Task: estimate the MACE-MPA-0 (machine-learned potential) result for VIr$_3$ in Pm$\bar{3}$m, cubic.
Answer: heat of formation -0.47 eV atom⁻¹

Q: What does GGA-PBEsol give for HfNb$_2$TiSi$_8$ in Cm, monoclinic?
A: The heat of formation is -0.58 eV atom⁻¹.

Q: What does GGA-PBE give for ReMoTe$_4$ in P$\bar{6}$m2, hexagonal (remark: doubtful: it includes the strain energy of another functional's geometry)?
A: The heat of formation is 0.06 eV atom⁻¹.

Q: What does RPBE give for Pd$_3$Ni$_3$GeSi$_2$ in P$\bar{6}$, hexagonal (remark: doubtful: it includes the strain energy of another functional's geometry)?
A: The heat of formation is -0.50 eV atom⁻¹.

Task: estimate the DFT-LDA result for SnGeSb$_4$Te$_8$ in Cm, monoclinic (remark: doubtful: it includes the strain energy of another functional's geometry).
Answer: heat of formation 0.00 eV atom⁻¹

Q: What does revPBE give for Zr$_2$GeSn in P3m1, trigonal?
A: The heat of formation is 0.00 eV atom⁻¹.

Task: estimate the DFT-LDA result for PbGe$_4$Se$_2$Te$_3$ in I4mm, tetragonal.
Answer: heat of formation -0.12 eV atom⁻¹

Task: estimate the DFT-LDA result for MgMn$_2$Se$_4$ in Fd$\bar{3}$m, cubic (FM state).
Answer: heat of formation -0.48 eV atom⁻¹

Task: estimate the MACE-MPA-0 (machine-learned potential) result for TiMoTe$_4$ in P$\bar{6}$m2, hexagonal (remark: doubtful: it includes the strain energy of another functional's geometry).
Answer: heat of formation -0.46 eV atom⁻¹

Q: What does MACE-MPA-0 (machine-learned potential) give for Fe$_7$W in Im$\bar{3}$m, cubic?
A: The heat of formation is 0.05 eV atom⁻¹.

Task: estimate the PET-MAD-S 1.6 (machine-learned potential) result for TiMo$_3$CN$_3$ in P3m1, trigonal.
Answer: heat of formation -0.74 eV atom⁻¹

Q: What does PBEsol+D3(BJ) give for KMgBi in P4/nmm?
A: The heat of formation is -0.52 eV atom⁻¹.

Q: What does PET-OMat-S (machine-learned potential) give for nickel diphosphide (NiP$_2$) in Pnnm, orthorhombic?
A: The heat of formation is -0.40 eV atom⁻¹.
Experimentally, NiP2 (C2/c) has a formation enthalpy of -129.3 kJ/mol (298 K, relative to white phosphorus).

Task: estimate the GGA-PBEsol result for Ti$_2$NbCN$_2$ in I4mm, tetragonal.
Answer: heat of formation -1.43 eV atom⁻¹

Task: estimate the PET-MAD-S 1.6 (machine-learned potential) result for MgCu$_5$S$_3$Se$_3$ in P3m1, trigonal.
Answer: heat of formation -0.44 eV atom⁻¹

Task: estimate the r²SCAN result for CuNi$_2$AuSn$_2$ in P$\bar{3}$m1, trigonal (remark: doubtful: it includes the strain energy of another functional's geometry).
Answer: heat of formation 0.00 eV atom⁻¹